Calculated properties

tantalum interstitial in amorphous Ta2N, geometry-optimized from the largest cavities, site average / PBEsol on r²SCAN geometries (remark: not checked against measurements; a learned potential made the glass; the glass settled further at some sites) / solution energy with respect to elemental bulk Ta -0.08 eV
TiSi2 (space group Fddd), Cr on Si's site, rich limits set by the pure elements or spontaneous vacancies, ignoring other compounds / PBEsol on r²SCAN geometries (remark: not checked against measurements) / dissolution energy of Cr from bulk Cr (Ti-rich) 1.11 eV / dissolution energy of Cr from bulk Cr (Si-rich) 2.12 eV
Mo2C (space group Pbcn), N trapped at a vacancy of C, N next to 6 Mo, including the vacancy's formation, N taken from N2 gas, removed C referred to the pure element / r²SCAN (remark: not checked against measurements) / E_sol (no ZPE) -0.40 eV / ZPE-corrected solution energy -0.39 eV
tetragonal Al3Ru2 (space group I4/mmm, #139), Rh_Al, lowest-energy inequivalent site / RPBE on r²SCAN geometries (remark: not checked against measurements) / solution energy of Rh relative to bulk Rh and bulk Al 1.66 eV
LaAlO3 in the amorphous state, one N2 molecule, at the minimum-energy site of one simulation cell, centre 1.9 Å from the closest atom of the guest-free glass, closest contact N···O = 2.63 Å / r²SCAN on r²SCAN+rVV10 geometries (remark: not checked against measurements; a learned potential made the glass; bonds of the glass change) / E(host + dissolved gas) − E(host) − E(free gas) 0.93 eV
lead interstitial in amorphous Si3N4, charge state +1, E_F at midgap, averaged over the lowest-energy site of each cell / DD-PBE0 on r²SCAN geometries (remark: not checked against measurements; a learned potential made the glass; the guest binds to a flaw of the glass in some cells; charge or spin leaves the guest in some cells) / solution energy relative to a free lead atom -0.13 eV
added silver atom in amorphous SiOₓ at x = 1.5, charge state -1, E_F at midgap, averaged over the lowest-energy site of each cell / HSE06 on r²SCAN geometries (remark: not checked against measurements; the glass is a bond-switching model) / solution energy relative to a free silver atom 0.55 eV
an extra Ni atom in amorphous AlN, charge +1, Fermi level at mid-gap, mean over cells' lowest sites / HSE06 on r²SCAN geometries (remark: not checked against measurements; a learned potential made the glass) / solution energy relative to a free nickel atom -2.86 eV
hexagonal Si2Ta (space group P6_222, #180), Ca_Ta / optB86b-vdW on r²SCAN geometries (remark: not checked against measurements) / solution energy of Ca relative to bulk Ca and bulk Ta 2.38 eV
extra indium atom in compacted amorphous SiO2, charge state +3, E_F at midgap, averaged over the lowest-energy site of each cell / HSE06 on r²SCAN geometries (remark: not checked against measurements; the glass is a bond-switching model) / solution energy relative to a free indium atom 2.75 eV
tetragonal IrO2 (space group P4_2/mnm, #136), Pd_O, rich limits from the elemental reference phases or the onset of spontaneous vacancy formation, neglecting secondary compound phases / optB86b-vdW on r²SCAN geometries (remark: not checked against measurements) / dissolution energy of Pd from bulk Pd (Ir-rich) 4.79 eV / dissolution energy of Pd from bulk Pd (O-rich) 6.21 eV
hexagonal B2Zr (space group P6/mmm, #191), Ir_B / optB86b-vdW on r²SCAN geometries (remark: not checked against measurements; may not be converged with the cell's size) / solution energy of Ir relative to bulk Ir and bulk B 4.57 eV
trigonal CW2 (space group P-31m, #162), Ge_i / r²SCAN (remark: not checked against measurements) / Ge defect formation energy (reference: elemental bulk Ge) 5.28 eV
silver interstitial in amorphous TiB2, geometry-optimized from the largest cavities, site average / RPBE on r²SCAN geometries (remark: not checked against measurements; a learned potential made the glass; the glass settled further at some sites) / solution energy with respect to elemental bulk Ag 1.32 eV
added La atom in a-SiCN:H (H content 21 at.%), charge state 0, ground-state site in each structural model, averaged over models / r²SCAN+rVV10 on r²SCAN geometries (remark: not checked against measurements; the glass is a bond-switching model; the guest binds to a flaw of the glass in some cells; the glass settled further in some cells) / solution energy with respect to elemental bulk La -3.64 eV / solution energy relative to a free lanthanum atom -7.85 eV
cubic AlMo3 (space group Pm-3n, #223), Y_Mo / PBEsol on r²SCAN geometries (remark: not checked against measurements) / solution energy of Y relative to bulk Y and bulk Mo 1.98 eV
hexagonal CMo (space group P-6m2, #187), Ge_C, rich limits from the elemental reference phases or the onset of spontaneous vacancy formation, neglecting secondary compound phases / RPBE on r²SCAN geometries (remark: not checked against measurements) / dissolution energy of Ge from bulk Ge (Mo-rich) 3.48 eV / dissolution energy of Ge from bulk Ge (C-rich) 3.85 eV
an extra La atom in amorphous TaC, relaxed from the largest voids, mean over sites / r²SCAN (remark: not checked against measurements; a learned potential made the glass; an estimate, as the glass settled further at some sites; the glass settled further at some sites) / solution energy with respect to elemental bulk La -0.18 eV
orthorhombic SiTi (space group Pnma, #62), W_i / PBEsol on r²SCAN geometries (remark: not checked against measurements; it pushes an atom of Si off its site) / W defect formation energy (reference: elemental bulk W) 5.72 eV
germanium interstitial in amorphous WSi2, geometry-optimized from the largest cavities, site average / r²SCAN (remark: not checked against measurements; a learned potential made the glass) / solution energy with respect to elemental bulk Ge 1.20 eV
trigonal NTa2 (space group P-31m, #162), B_i, lowest-energy site, α-rhombohedral B reference / PBEsol on rescaled r²SCAN geometries (remark: not checked against measurements; the lowest interstitial has a host atom off its site, which may take a high barrier to reach; in the undisturbed crystal it would dissolve less, bind to vacancies more strongly and perhaps move faster) / E_sol (no ZPE) 0.20 eV
amorphous La2Si2O7, one H2 molecule, at one cell's lowest site, centred 2.39 Å from the nearest atom of the undisturbed glass, closest contact H to O 2.21 Å / r²SCAN on r²SCAN+rVV10 geometries (remark: not checked against measurements; a learned potential made the glass) / E(host + dissolved gas) − E(host) − E(free gas) 0.20 eV
rhenium interstitial in amorphous ZrB2, geometry-optimized from the largest cavities, site average / RPBE on r²SCAN geometries (remark: not checked against measurements; a learned potential made the glass) / solution energy with respect to elemental bulk Re 0.04 eV
one extra Sn atom in phosphosilicate glass whose P:Si atomic ratio is 1:8, charge state +2, E_F at midgap, averaged over the lowest-energy site of each cell / PBEsol on r²SCAN geometries (remark: not checked against measurements; the glass is a bond-switching model) / solution energy with respect to elemental bulk Sn 2.17 eV / solution energy relative to a free tin atom -1.40 eV